DFT results

Q: What does r²SCAN give for the LuBiS₃(100) surface (space group Pnma)?
A: The surface energy is 0.58 J/m2.

Q: What does HSE give for ClO₃F (space group R3m)?
A: The theoretical least direct gap is 6.94 eV.